r²SCAN+rVV10 run on Ba10Bi4O3 in I4/mmm finished: percentage change in lattice constant a for a volume change of 1% = 0.30, percent c-axis strain at 1% volumetric strain = 0.40